DFT results

At the HSE06+SOC level, the interface of In0.875Al0.125P with In0.3125Al0.6875As on a (001) In0.375Ga0.625As substrate shows an electron barrier from the first layer into the second of 0.350 eV, a hole barrier from the first layer into the second of -0.172 eV, a calculated first layer's gap of 1.673 eV and a calculated second layer's gap of 1.851 eV. At the HSE06+SOC level, GaSb/Zn0.625Mg0.375Se0.1875Te0.8125 on GaSb(110) (remark: this method failed a lab check: barrier for electrons) shows an electron barrier from the first layer into the second of 0.400 eV. At the HSE06+SOC level, the interface of In0.375Al0.625Sb with In0.75Ga0.25As on a (001) GaSb substrate shows an electron barrier from the first layer into the second of -1.381 eV, a hole barrier from the first layer into the second of 0.395 eV, a calculated first layer's gap of 1.180 eV and a calculated second layer's gap of 0.194 eV. At the HSE06+SOC level, the interface of Al0.625Ga0.375Sb with InAs on a (001) InAs0.875P0.125 substrate shows an electron barrier from the first layer into the second of -1.341 eV, a hole barrier from the first layer into the second of 0.404 eV, a calculated first layer's gap of 1.240 eV and a calculated second layer's gap of 0.303 eV.